Simulation summary

reaction Ru(C2H4)Cp(CO)2* → RuCp(CO)2* + C2H4* on Ru(0001) | optB88-vdW//rev-vdW-DF2 (remark: the same calculation in rev-vdW-DF2 missed its lab check; a ligand is bound by another atom than usual; an adsorbate's ring lies on the surface, and has nearly left its metal; the path may rise further; only an estimate, as no saddle converged) | transition-state energy relative to the adsorbed reactant: 0.60 eV
3C-SiC (F-43m), interstitial vanadium (V, which isn't a vacancy), in the lowest form on its migration path | r²SCAN (remark: a rival form or path lies close; not checked against measurements) | lowest of the three principal elastic dipole components, charge +2, Fermi level pinned to the VBM (positive = lattice dilation): 17.5 eV | P2 (principal elastic dipole components ordered P1 ≤ P2 ≤ P3, positive = expansive), q = +2, EF = E_VBM: 21.7 eV | P1 in the +2 charge state for EF = Ev (elastic dipole principal values ordered P1 ≥ P2 ≥ P3, positive for dilatation of the crystal): 21.7 eV
bare anatase TiO2(101), surface Ti atom (bonded to 5 O, and to N of the adsorbate; 0.7 Å below the adsorbate-free surface's top heavy atom) beside the adsorbed product of the step Hf(NMe2)3* → Hf(NMe2)2* + NMe2* (earlier: Hf(NMe2)4 dissociates at its bond to NMe2), coverage 0.86 per nm² | r2SCAN ΔSCF on r2SCAN+rVV10 geometries (remark: its lab check passed, but had no case like this; the product may have lower forms; less sure for a transition metal in a compound) | initial-state contribution to the Ti 2p3/2 core-level shift relative to the substrate peak: -0.44 eV
a-In–Ga–Zn–O with cation ratio In:Ga:Zn = 1:4:1, O atom (bonded to 1 Ga and 3 Zn; to 1 Ga and 2 Zn without the defect; 2.63 Å from the defect) at an O vacancy holding one H (charge -1; as H on metal; the missing O was bonded to 1 In, 1 Ga and 1 Zn; nearest metals Zn at 2.2 Å, Ga at 2.2 Å, In at 2.5 Å, Ga at 2.8 Å and Zn at 3.1 Å) | LAK on r2SCAN geometries (remark: such values missed their lab check; a learned potential made the glass; it may ionize in a larger cell; metals trap two of the electrons, and in HSE06 such forms are almost never as stable as charge +1) | ¹⁷O C_Q: -2.16 MHz
Rh (Fm3̄m, no. 225), cleavage through a sheet of Pd on Rh sites in the (111) plane, 4.0 Pd atoms/nm² (1 per 4 primitive surface cells), charge-neutral supercell, cleaved between atomic layers 2.19 Å apart | PBEsol on rescaled r2SCAN geometries (remark: the same calculation in r2SCAN missed its lab check; may be of another magnetic state) | change in relaxed ideal work of fracture per Pd atom (energy at the new surface minus that in the bulk, negative if embrittling): -0.45 eV | relative shift of the relaxed separation work from the pure-crystal value: -6.0 %
reaction Cu(Me-amd)* → Cu* + Me-amd* on Al-terminated θ-CuAl2(001) precovered with 2.7 CH3CH(CH2)CH3 per nm², 1.46 nm² cell, Me-amd: N,N'-dimethylacetamidinate | harmonic transition-state theory on r2SCAN+rVV10//rev-vdW-DF2 (remark: the same calculation in rev-vdW-DF2 missed its lab check on clean surfaces' barriers; the surface itself rearranges; the saddle has no imaginary mode on a rigid slab; the search may have missed a lower arrangement of the layer; may be too fast, as any rise to the separated fragments isn't counted) | lg(k_fwd/s⁻¹) at 200 °C: 10.9 | lg(k_fwd/s⁻¹) at 300 °C: 11.1 | lg(k_fwd/s⁻¹) at 400 °C: 11.3
reaction AlH3(N(CH3)3)* → AlH3* + N(CH3)3* on Al-terminated D023-ZrAl3(110) | optB88-vdW//rev-vdW-DF2 (remark: the same calculation in rev-vdW-DF2 missed its lab check) | transition-state energy relative to the adsorbed reactant: 0.71 eV | TS energy vs. gas-phase reactant: -0.95 eV
Co substituting for Ni at the Σ3 (111)[11̄0] symmetric tilt grain boundary in CsCl-type NiAl, with 1.76 solute atoms per square nanometre | DFT-LDA (remark: the functionals differ on the solute's moment) | moment on the Co solute atom: 0.00 μB
AlN, B_Al–Sc_Al complex, charge +1, spin 1/2, about Cs symmetry, nucleus: Sc with 4 N at 2.03 to 2.12 Å, part of the defect, 3.01 Å from the atom with the most spin | HSE | integrated spin magnetization in the atom's Voronoi volume: -0.001 electrons | d-projected spin magnetization within the atom's PAW sphere: -0.001 electrons
Mo at the coincidence interface of Rh(111) with N-terminated WC-type TaN(0001), one solute atom per 1.00 nm², matched at 16:13 surface cells, rotated by 13.9°, TaN strained by 1.5% and 1.5% | RPBE (remark: not checked against measurements; an idealized interface, with no sites tried inside the TaN) | ΔE_seg for the most stable segregation site, bulk Rh substitutional reference (negative = attractive): -0.24 eV
beta-Ga2O3 (C2/m), Tc replacing Ga, charge +3, spin 1/2, on the Ga site with 4 O at a mean 1.84 Å, about Cs symmetry, nucleus: O with 1 Tc at 1.73 Å and 2 Ga at 2.19 to 2.20 Å, 1.73 Å from the atom with the most spin | r2SCAN on HSE06 geometries | ¹⁷O CQ: 4.19 MHz | integrated spin magnetization in the atom's Voronoi volume: 0.074 electrons
ZrS₂-supported HfSSe layer (S-Hf-Se bottom to top) in AbC AbC registry, site letters run upward, cations lowercase and anions uppercase, layers constrained to equal in-plane lattice constants | r2SCAN+rVV10 (remark: not checked against measurements) | valence band maximum at the Γ point with respect to the top-surface vacuum level: -6.149 eV | proportion of the valence-band-edge state localised in layer 1 from the bottom: 0.00 % | proportion of the valence-band-edge state localised in layer 2 from the bottom: 100 % | CBM energy at the M point referenced to the top-surface vacuum level: -5.306 eV | CBM weight on layer 1 from the bottom: 98 % | CBM weight on layer 2 from the bottom: 2 %
TiSi2 (Fddd), Os migration by the vacancy mechanism, on Ti's site, paired with a vacancy of Ti, axes a < b < c | r²SCAN | QB(Os, TS) from Bader charge analysis: -1.66 e | magnetic moment of Os at the transition state: 0 μB | relaxation volume at the saddle point: 4.2 Å^3 | shortest Os–Si separation in the transition-state geometry: 2.25 Å
amorphous indium gallium oxide with an atomic In:Ga ratio of 1:2, metal atom (of those within 4 Å) whose 1s level changes most at interstitial H (charge +1) | HSE06 on r2SCAN geometries (remark: such values missed their lab check; a learned potential made the glass; some sites include a lasting rearrangement of the glass) | average magnitude of C_Q(⁷¹Ga) over 21 such Ga sites: 20.3 MHz | lower end of the range of unsigned ⁷¹Ga quadrupole couplings C_Q at 21 such gallium sites: 7.1 MHz | ⁷¹Ga nuclear quadrupole coupling constant C_Q (largest absolute value, 21 sites with Ga in that position): 35.0 MHz | SD (1σ) of absolute ⁷¹Ga C_Q values (21 Ga sites): 7.4 MHz | mean absolute quadrupolar coupling constant C_Q (e²qQ/h) of ⁷¹Ga over the 11 sites with 4 O neighbours: 18.6 MHz | mean absolute quadrupolar coupling constant C_Q (e²qQ/h) of ⁷¹Ga over the 10 sites with 5 O neighbours: 22.0 MHz
quartz (SiO₂) (P3₂21, no. 154), Al_Si–v_O complex, overall spin moment 0 μB when the defect charge is +1, 1 μB when it is 0, metastable arrangement when it is +1 | HISS (remark: it has rearranged away from the named sites; one charge is never the lowest (negative U); this method missed its lab check) | ε(+1/0) − Ev: 4.49 eV | Ec − ε(+1/0): 4.48 eV
the aqueous cleavage of the Si-N bond of Si(NH2)3-NHBH2 (a cluster model of SiBN) by HF2⁻, 3 further explicit waters, etchant at 1 mol/L, associative path | ωB97M-V/C-PCM//B3LYP-D4 (remark: this method missed its lab check; probably overstates the barrier, as another protonated group would leave first; ωB97M-V's Si-N barriers are far below those from measured etch rates) | Δ‡G at 25 °C (greatest increase from the reactants or any preceding local minimum, counting those off the path): 82.9 kJ mol⁻¹ | decadic logarithm of the Eyring–Polanyi rate per bond in s⁻¹ at 25 °C with etchant at 1 mol dm⁻³: -1.7
aqueous-phase hydrolysis of the Ga-As linkage by water in the Ga(OH)₂(H₂O)-AsH₂ cluster representing GaAs, microsolvated by 3 additional waters, hydrolysis in pure water | LC-ωPBE-D3(BJ)/SMD//B3LYP-D4 (remark: this method missed its lab check; the metal has fewer neighbors than in many solids, so may react far more easily than its film; the metal may hold too few waters; ωB97M-V's barriers on metals are below measured ones) | Gibbs free energy barrier at 25 °C (largest rise from the reactants or any preceding minimum): 61.4 kJ mol⁻¹ | log₁₀(k_TST/s⁻¹) per bond (pure H₂O, 25 °C): 2.0
β-Si₃N₄(0001) with 6.0 NH₂/nm² and 6.0 NH/nm², band of the Si-N stretch of NH2 bonded to Si (3 modes per cell) at the reacting site before the step N-H* + RuCp2 → N-Ru(C5H5)* + CpH, cell area 1.5 nm² | GGA-PBEsol (remark: not checked against measurements; rough, from few k-points) | per-cell infrared absorption intensity summed over x and y in the surface plane: 320 km/mol
HfO2 (Pca21), Ta on Hf's site next to interstitial H, charge -1, spin 1/2, about C1 symmetry, nucleus: H with 1 Ta at 1.82 Å and 2 Hf at 2.02 to 2.44 Å, part of the defect, 1.82 Å from the atom with the most spin | HSE (remark: the electron may be partly the host's own) | weakest principal component of the ¹H hyperfine interaction: -10.4 MHz | middle principal ¹H HFC value by magnitude: -29.1 MHz | strongest principal component of the ¹H hyperfine interaction: -39.3 MHz
HfZrO₄ (Pc, no. 7), Pt_Hf center, polar orthorhombic phase, Hf and Zr in alternate (001) planes, charge -3, spin 1/2, about C1 symmetry, nucleus: Zr with 7 O at 2.02 to 2.33 Å and 1 Pt at 2.77 Å, 2.77 Å from the atom with the most spin | HSE (remark: hardly checked against measurements for such a metal; this charge is never the stable one; the isotropic part lacks core polarization) | b(⁹¹Zr) (axial hf coupling, A∥ = a + 2b): -1.06 MHz
the reaction NH* + O* → OH* + N* on Al-terminated Ni2Al3(10-11) | harmonic transition-state theory on rev-vdW-DF2 (remark: this method missed its lab check on barriers; a much lower path may exist) | common logarithm of the rate constant of the forward reaction in s⁻¹ per site, at 200 °C and unit coverages: -5.8 | common logarithm of the rate constant of the forward reaction in s⁻¹ per site, at 300 °C and unit coverages: -2.6 | common logarithm of the rate constant of the forward reaction in s⁻¹ per site, at 400 °C and unit coverages: -0.2 | log10(k_rev/s⁻¹) at 300 °C, per site at unit coverages: 0.0
GaP (F4̄3m, no. 216), recoiling P atom, E_PKA = 15.7 eV, one run, T = 0 K, 144 atoms, CN = 4 (Ga), initial velocity ≈3° off [110] and 33° off the PKA→bonded neighbor vector, impact parameter b = 0.2 Å to P 3.9 Å ahead | r²SCAN (remark: not checked against measurements) | stored defect energy after relaxation: 4.31 eV
a-In–Ga–Zn–O with cation ratio In:Ga:Zn = 1:1:2, Zn atom (bonded to 4 O; 2.85 Å from the defect) at an O vacancy with one H 2.2 Å away (charge -1; as H on metal; the missing O was bonded to 2 Ga and 1 Zn; the metals nearest to the vacant site are Ga at 1.6 Å, Zn at 1.7 Å, Ga at 2.7 Å, Zn at 3.1 Å and Zn at 3.2 Å) | LAK on r2SCAN geometries (remark: such values missed their lab check; a learned potential made the glass; metals trap two of the electrons, and in HSE06 such forms are almost never as stable as charge +1; includes a lasting rearrangement of the glass) | electric quadrupole interaction constant C_Q(⁶⁷Zn): -25.0 MHz
polar orthorhombic (Pca21) HfO2 with Mg on 3.12% of the cation sites and Mo on 3.12% of the cation sites, stress-free, one quasi-random Hf30MgMoO64 cell | r2SCAN+rVV10 (remark: not checked against measurements) | bulk modulus (Voigt–Reuss–Hill average): 213 GPa | Hill-averaged shear modulus: 115 GPa